Crystal; Space group; Method; Excess of the minimum direct energy gap over E_g (DFT, TASK functional) [eV]
β-AgVO3; Cm; TASK; 0.01
SrMg2N2; P-3m1, no. 164; TASK; 0.32
CuMg2GaSe4; I-42m, no. 121; TASK; 0.00
wurtzite-stannite copper cadmium germanium sulfide; -; TASK; 0.00
ilmenite cadmium metastannate; R-3, no. 148; TASK; 0.09
YInTe3; Ama2, no. 40; TASK; 0.07
Ba2YInTe5; Cmc2_1, no. 36; TASK; 0.00
Rb2PtO2; Immm, no. 71; TASK; 0.17
AgAlSiTe4; I-4, no. 82; TASK; 0.42
Zn3Al2Te6; C2; TASK; 0.06
Sr4As2O; I4/mmm; TASK; 0.08
Na2Zn2O3; P2_1/c, no. 14; TASK; 0.00